Pr-substituted m-phase ZrO2 (P21/c) with a Pr cation fraction of 12.5% and a compensating O-vacancy fraction of 3.12%, no applied stress, one SQS realization with cell contents Zr28Pr4O62
functional: r2SCAN+rVV10
effective coordination number of Pr: 6.7
mean bond length of Pr: 2.372 Å
effective coordination number of Zr: 6.5
mean bond length of Zr: 2.138 Å
effective coordination number of O: 3.3
mean bond length of O: 2.153 Å